low-density non-crystalline InGaZnO4 (mass density 4.75 g/cm³), O atom (bonded to 2 In and 2 Zn; to 1 In and 2 Zn without the defect; 3.41 Å from the defect) at an O vacancy (charge +2; the missing O was bonded to 3 In; nearest metals In at 2.3 Å, In at 2.5 Å, In at 2.7 Å, Ga at 3.2 Å and Ga at 3.6 Å) | DFT (r2SCAN) (remark: not checked against measurements; a learned potential made the glass; without the cell's charged background, about 0.2 eV higher per unit of positive charge; with the core hole its sign may differ) | O 1s BE shift (initial state only) vs. mean O BE of the defect-free film: 0.56 eV | initial-state oxygen 1s core-electron binding energy minus that of the same atom without the defect: 0.88 eV